Calculated properties

| Compound | Case | Theory | Remark | Average interatomic distance in the bonds that stretch [Å] |
|---|---|---|---|---|
| NH2/NH-terminated β-Si3N4(0001) (6.0 NH2 nm⁻², 6.0 NH nm⁻²) | band of the symmetric N-H stretch of hydrogen-bonded NH2 bonded to Si (one mode per cell) at the reacting site after the step N-H* + Ru(EtCp)(dmpd) → N-Ru(EtCp)* + Hdmpd (dmpd = 2,4-dimethylpentadienyl), 1.5 nm² cell | PBEsol | the product may have lower forms | 1.029 |